With r²SCAN-D4//PBE0-D3(BJ), we obtain for the gas-phase reaction [ZnCl(NH2)]2 → 2 ZnCl(NH2) (remark: not checked against measurements) a dissociation enthalpy ΔH at 298 K of 163.4 kJ/mol.
Calculations on the gas-phase reaction [Ga(OH)]2 → 2 Ga(OH) with PBE0-D3(BJ) (remark: not checked against measurements) yield a dissociation enthalpy ΔH at 298 K of 112.0 kJ/mol and a reaction entropy ΔS_r (298 K, 1 bar) of 163 J/(mol K).
With PBE0-D3(BJ), we obtain for the gas-phase reaction [AlCl2(OiPr)]2 → 2 AlCl2(OiPr) (remark: not checked against measurements) a dissociation enthalpy ΔH at 298 K of 307.7 kJ/mol and a reaction entropy ΔS_r (298 K, 1 bar) of 220 J/(mol K).
With ωB97M-V//PBE0-D3(BJ), we obtain for the gas-phase reaction [GaMe2(vinyl)]2 → 2 GaMe2(vinyl) (remark: not checked against measurements) a dissociation enthalpy ΔH at 298 K of 61.6 kJ/mol, a ΔG_rxn at 298 K and 1 bar of -3 kJ/mol, a ΔG_rxn at 500 K and 1 bar of -45 kJ/mol and a ΔG_rxn at 700 K and 1 bar of -85 kJ/mol.
Calculations on the gas-phase reaction [Ta(OEt)5]2 → 2 Ta(OEt)5 with r²SCAN-D4//PBE0-D3(BJ) (remark: not checked against measurements) yield a dissociation enthalpy ΔH at 298 K of 150.1 kJ/mol.
Calculations on the gas-phase reaction [Y(SiMe3)3]2 → 2 Y(SiMe3)3 with PBE0-D3(BJ) (remark: not checked against measurements) yield a dissociation enthalpy ΔH at 298 K of 380.2 kJ/mol and a reaction entropy ΔS_r (298 K, 1 bar) of 277 J/(mol K).
Calculations on the gas-phase reaction [In(CF3)3]2 → 2 In(CF3)3 with ωB97M-V//PBE0-D3(BJ) (remark: the dimer is a loose pair) yield a dissociation enthalpy ΔH at 298 K of 83.7 kJ/mol, a ΔG_rxn at 298 K and 1 bar of 12 kJ/mol, a ΔG_rxn at 500 K and 1 bar of -39 kJ/mol and a ΔG_rxn at 700 K and 1 bar of -90 kJ/mol.
With r²SCAN-D4//PBE0-D3(BJ), we obtain for the gas-phase reaction [Zr(iPr)4]2 → 2 Zr(iPr)4 (remark: not checked against measurements; the dimer is a loose pair) a dissociation enthalpy ΔH at 298 K of 26.4 kJ/mol.
Calculations on the gas-phase reaction [Sn(OH)2]2 → 2 Sn(OH)2 with PBE0-D3(BJ) (remark: not checked against measurements) yield a dissociation enthalpy ΔH at 298 K of 146.7 kJ/mol and a reaction entropy ΔS_r (298 K, 1 bar) of 175 J/(mol K).
With PBE0-D3(BJ), we obtain for the gas-phase reaction [Ga(NMe2)3]2 → 2 Ga(NMe2)3 (remark: not checked against measurements) a dissociation enthalpy ΔH at 298 K of 156.6 kJ/mol and a reaction entropy ΔS_r (298 K, 1 bar) of 218 J/(mol K).
Calculations on the gas-phase reaction [Zr(OiPr)4]2 → 2 Zr(OiPr)4 with ωB97M(2)//PBE0-D3(BJ) (remark: not checked against measurements) yield a dissociation enthalpy ΔH at 298 K of 159.8 kJ/mol.
With ωB97M(2)//PBE0-D3(BJ), we obtain for the gas-phase reaction [MoOF4]2 → 2 MoOF4 (remark: not checked against measurements) a dissociation enthalpy ΔH at 298 K of 65.8 kJ/mol.
Calculations on the gas-phase reaction [InMe2(NMe2)]2 → 2 InMe2(NMe2) with r²SCAN-D4//PBE0-D3(BJ) (remark: not checked against measurements) yield a dissociation enthalpy ΔH at 298 K of 196.2 kJ/mol.
Calculations on the gas-phase reaction Cu4Cl4 → 4 CuCl with optB88-vdW//PBE0-D3(BJ) (remark: not checked against measurements) yield a ΔH_diss at 298 K of 739.8 kJ/mol.
With ωB97M(2)//PBE0-D3(BJ), we obtain for the gas-phase reaction [GaMe2(NEt2)]2 → 2 GaMe2(NEt2) (remark: not checked against measurements) a dissociation enthalpy ΔH at 298 K of 192.1 kJ/mol.
Calculations on the gas-phase reaction [V(nPr)4]2 → 2 V(nPr)4 with PBE0-D3(BJ) (remark: not checked against measurements; a ground state's spin is unsure; the dimer is a loose pair) yield a dissociation enthalpy ΔH at 298 K of 26.6 kJ/mol and a reaction entropy ΔS_r (298 K, 1 bar) of 207 J/(mol K).